Computed values

r2SCAN meta-GGA run on hexagonal WRu2B5 [P-6m2] finished: formation energy = -0.3 eV/atom
GGA-PBEsol run on hexagonal HfZrS [P-6m2] finished: net magnetic moment = 0.0 μB/atom
r2SCAN with independent particles and G0W0's gap, where absorption reaches 1 per μm run on tetragonal ordered Zr0.5Ti0.5O2 [I-4m2] (remark: by direct transitions alone, 0.37 eV above the indirect gap) finished: photon energy at which absorption reaches 1 per μm = 4.27 eV
r2SCAN meta-GGA run on ScPd3H [Pm-3m] finished: phonon-limited resistivity at 300 K along the best direction in r2SCAN = 29.75 μΩ cm
GGA-PBEsol run on hexagonal LaNi4Zn [P-6m2] finished: resistivity at 300 K of a square wire 8 nm wide = 33.0 μΩ cm
r2SCAN meta-GGA run on hexagonal HfAuZn [P63/mmc] finished: formation energy = -0.4 eV/atom
r2SCAN meta-GGA run on CsSnAsF6 [R3m] finished: formation energy = -2.5 eV/atom
HSE06 hybrid DFT run on NaCdAs [P4/nmm] finished: computed band gap = 0.5 eV
r2SCAN meta-GGA run on orthorhombic KTaB2O6 [Pmn21] finished: electronic permittivity = 3.05, lowest optical vibration at Γ = -13 cm⁻¹, highest vibration at Γ, with the longitudinal shift = 1537 cm⁻¹, ions' part of the static permittivity = 8.6
HSE06 hybrid DFT run on CaSn2N2 [P-3m1] finished: computed least direct gap = 2.20 eV, density = 5.62 g/cm³, energy above competing phases = 96 meV/atom
r2SCAN+rVV10 run on orthorhombic Rb2Zn3SiP4 [C222] finished: density = 3.91 g/cm³, energy above competing phases = 13 meV/atom, cohesive energy = 3.05 eV/atom
r2SCAN meta-GGA run on cubic LiV2Os [F-43m] finished: volume = 13 Å³/atom
HSE06 hybrid DFT run on cubic Cs6OSe2 [Fm-3m] finished: computed least direct gap = 2.84 eV
phonons alone in r2SCAN, at 300 K run on trigonal LaAuSiH [P3m1] finished: mean free path of electrons at 300 K in r2SCAN = 3.5 nm
r2SCAN meta-GGA run on cubic Ba2RhPaO6 [Fm-3m] finished: volume = 15 Å³/atom
r2SCAN+rVV10 run on TlAgCdSe2 [I-4m2] finished: static dielectric constant = 48